{"compound": "pseudomorphic Co film on Rh(110)", "method": "r2SCAN+rVV10", "remark": "this method missed its lab check on wetting; the slab's magnetism may be an artefact; two layers have merged into one denser, buckled layer; the reference is hcp Co, though this method puts fcc lower", "layer 3 addition energy per atom, relative to the equilibrium bulk metal [eV]": -0.15}